Within r2SCAN meta-GGA, Hf3TaNi2 in No. 42 is found to have a density of electronic states g(E) within roughly 0.2 eV on either side of the Fermi level of 0.816 states/eV per atom. Within HSE06 hybrid DFT, Sr2Ca2Mg2P2BiSb in No. 8 is found to have a ρ_calc of 3.990 g/cm3, a mean nearest-neighbour (NN) spacing of 2.809 Å, a unit-cell parameter a of 16.84 Å, a cell parameter along the b axis of 4.440 Å, a lattice constant c of 7.755 Å and a conventional unit cell angle β of 90.29 deg. SrCaAuAsO6 in No. 8 was studied in r2SCAN meta-GGA (remark: doubtful), where its hole conductivity effective mass (directional harmonic mean) equals 3.345 m₀. Within DFT-LDA, an atomically thin sheet of CrSeI in No. 11 (1 layer) is found to have an electron affinity χ of 4.6 eV. In2ZrCl6(001) surface in No. 12 (22.9 Å film) was studied in r2SCAN meta-GGA (remark: doubtful: it includes the strain energy of another functional's geometry), where its surface energy σ equals 0.0 J m-2. Within HSE06 hybrid DFT, a neutral W-on-Ta antisite in TaNb3W2C3 in P3m1 (36-atom cell) is found to have a density of electronic states g(E) within roughly 0.4 eV on either side of the Fermi level of 0.310 states/eV per atom. Within mTASK, CaBe2P2(11-20) surface in No. 164 (9.3 Å film) is found to have a computed direct band gap of 2.625 eV. potassium manganese chloride(100) surface in No. 127 (3.4 Å film) was studied in HSE06 hybrid DFT (remark: not the ground state), where its mean nearest-neighbour (NN) spacing equals 2.542 Å, its height difference between the highest and lowest nuclei in the film equals 2.237 Å and its shortest nearest-neighbor distance equals 2.325 Å. Within r2SCAN meta-GGA, U2RhC2(001) surface in No. 139 (12.3 Å film) (remark: doubtful) is found to have a surface energy σ of 2.1 J m-2. A substitutional Cd impurity at the Mg site (Cd_Mg) in Mg2Pd8Zn in No. 65 (1 in 6) was studied in HSE06 hybrid DFT, where its energy of substitution equals 0.8 eV. Within N12-SX, MgVO3(110) surface in No. 63 (18.6 Å film) is found to have a computed energy band gap of 3.3 eV. Cd substituting for Y in SrYF5 in C2/c (1 in 4) was studied in r2SCAN meta-GGA, where its energy of substitution equals 11.2 eV. A substitutional Sn impurity at the Ta site (Sn_Ta) in TaRh in No. 129 (1 in 16) was studied in DFT (PBEsol), where its density of electronic states g(E) within roughly 0.4 eV on either side of the Fermi level equals 0.847 states/eV per atom. Within RS-DDH, Br substituting for Cl in ZnN4H8Cl2 in C2/m (1 in 6) is found to have a computed largest E_g near the Fermi energy of 7.600 eV and a computed energy separation between the highest filled and lowest empty states of 7.600 eV. Within r2SCAN meta-GGA, the (11-20) surface of δ-Al3Ni2 in P-3m1 (6.0 Å film) is found to have a surface energy σ of 1.9 J m-2. Cu2CdGeSeTe3 in No. 8 was studied in v2-sregTM (remark: doubtful: the gap is so narrow that the bands may be crossed or inverted), where its computed energy band gap equals 0.1 eV. Within HSEsol, In2B2As3Sb(010) surface in No. 8 (7.4 Å film) (remark: doubtful: this k-mesh is coarse for a metal) is found to have an ionization potential (IP) of 5.0 eV. Within HSEsol, SrRhSn(100) surface in No. 129 (11.2 Å film) is found to have a density of electronic states g(E) within roughly 0.2 eV on either side of the Fermi level of 0.373 states/eV per atom. A substitutional Pb impurity at the Cr site (Pb_Cr) in Ca2CrTaO6 in No. 12 (1 in 4) was studied in r2SCAN meta-GGA (remark: not the ground state; doubtful: the moment doesn't fit the electron count, so bands are partly filled on this k-mesh), where its M_tot per cell equals 9.111 Bohr magnetons and its largest local spin magnetic moment μ_spin equals 2.540 Bohr magnetons. Within DFT (PBEsol), Ru3Co3Ni2Al4(100) surface in No. 10 (12.1 Å film) is found to have a mean nearest-neighbour (NN) spacing of 2.443 Å, a height difference between the highest and lowest nuclei in the film of 10.46 Å and a shortest nearest-neighbor distance of 2.361 Å. Within HSE06 hybrid DFT, LaRu2NiGa4(10-10) surface in No. 166 (6.0 Å film) is found to have an electron work function of 3.9 eV. Within r2SCAN meta-GGA, an atomically thin sheet of MnAsS4 is found to have a density of electronic states g(E) within roughly 0.4 eV on either side of the Fermi level of 0.190 states/eV per atom, a spin polarization near the Fermi level of 4.07 % and a largest local spin magnetic moment μ_spin of 2.796 Bohr magnetons. Within r2SCAN+D3(BJ), a substitutional In impurity at the Sb site (In_Sb) (3-fold site) in Sb2AsS2 in No. 12 (1 in 12) is found to have an energy of substitution of 0.1 eV. Within DFT (PBEsol), Zn4Si3GeO12 in Cm is found to have a computed energy band gap of 3.3 eV. A slab cut parallel to the (0001) plane of Sc3Zr (about 8 Å thick, with Hf for the outermost Sc) was studied in r2SCAN meta-GGA, where its electron work function equals 4.3 eV. Within r2SCAN meta-GGA, the (100) surface of HfIrGe in Pnma (12.9 Å film) is found to have a mean nearest-neighbour (NN) spacing of 2.525 Å, a height difference between the highest and lowest nuclei in the film of 11.93 Å and a shortest nearest-neighbor distance of 2.390 Å. Within DFT (PBEsol), a substitutional Al impurity at the Pb site (Al_Pb) (site 2 of 3) in Pb3TiO5 in No. 4 (1 in 12) (remark: doubtful: the result may have an error that comes from the set-up or the analysis) is found to have a largest local spin magnetic moment μ_spin of 0.093 Bohr magnetons. Pb substituting for Al in AgZn2AlO4 in I-42m (1 in 4) was studied in r2SCAN meta-GGA (remark: doubtful: the moment doesn't fit the electron count, so bands are partly filled on this k-mesh), where its M_tot per cell equals 0.780 Bohr magnetons and its largest local spin magnetic moment μ_spin equals 0.113 Bohr magnetons. ScSbTe in Pnma was studied in PET-OMAD-S (machine-learned potential), where its atomic volume equals 24 Å^3/atom. Sr2RhGa(11-20) surface in No. 160 (8.6 Å film) was studied in r2SCAN+D3(BJ), where its electron work function equals 2.8 eV. A substitutional Ta impurity at the In site (Ta_In) in CuAl2-type AgIn2 (1 in 16) was studied in r2SCAN meta-GGA, where its density of electronic states g(E) within roughly 0.4 eV on either side of the Fermi level equals 0.435 states/eV per atom. Within PET-OMat-S (machine-learned potential), Hf2Zr2Nb3N7 in C2/m is found to have a formation energy per atom of -1.5 eV per atom.